Computed values

Mg2 Sr3 (P4/mmm), (101) surface plane, 12.3 Å slab; MS-PBEl (remark: doubtful: it includes the strain energy of another functional's geometry); γ_surf: 0.48 J/m2
Al1 Co2 Zr2 (Immm); r²SCAN+rVV10; theoretical band gap: 0.00 eV
Br2 Pb3 S2, (001) surface slab, roughly 8 angstroms thick, using the ordered phase's crystallographic axes, outermost bromine atoms replaced by chlorine; r2SCAN; IP: 5.62 eV
bismuth selenobromide, Sb-for-Se substitution in a sheet, sublattice concentration 1/12; PBEsol; total spin moment ms of the cell: 1 μ_B; maximum local spin moment: 0.223 μ_B
Au1 C2 K1 (P4/mmm); TPSS (remark: doubtful: it includes the strain energy of another functional's geometry); ΔEf: 0.11 eV/atom
Ba1 O7 Si2 Zn2 (Cmcm); LDA (remark: doubtful: it includes the strain energy of another functional's geometry); ΔEf: -2.77 eV/atom
Au1 Br4 Tl1 (C2/m), nanosheet, number of layers: 2; r²SCAN+rVV10; cleavage energy Ecl: 0.23 J/m2
Mo1 O6 Rh2 (P42/mnm), (001) surface plane, 9.0 Å slab; PBEsol+DMFT; theoretical band gap: 0.43 eV
rhombohedral perovskite BiAlO3, Se-for-Al substitution, sublattice concentration 1/8; r2SCAN; n(589 nm): 2.229; optical constant k at λ = 589 nm: 0.122; n(193 nm): 2.520; optical constant k at λ = 193 nm: 1.643
Cl2 Ga1 I2 Y1 (P-1); rVV10; ΔEf: -1.68 eV/atom
Ga1 Mn1 Ni1 Ru1 (F-43m), (110) surface plane, 4.1 Å slab; PBEsol+SOC (remark: doubtful: it includes the strain energy of another functional's geometry); γ_surf: 2.11 J/m2
Sc2ZrO (P63/mmc), (11-20) surface, 4.7 Å film; HSE06; theoretical band gap: 0.00 eV
Al1 Mg1 Zr6 (P4/mmm), In-for-Mg substitution, sublattice concentration 1/4; HSE06; substitution energy: -1.37 eV
AlB2-type TiB2 (P6/mmm), Cl substituting for B, 1 in 16; r2SCAN; unit cell dimension a: 3.091 angstrom; unit-cell parameter c: 3.258 angstrom; mean dopant-site bond length (CN = 3): 2.056 angstrom; relative change in mean atomic volume: 5.247 %
Mo1 O6 Te1 Zn1 (P21212), nanosheet, number of layers: 2; sX-LDA; EA: 5.03 eV
Co2 Pt1, (001) surface slab, approximately 11 Å thick, with Fe on the outermost Co sites; LDA; work function: 5.34 eV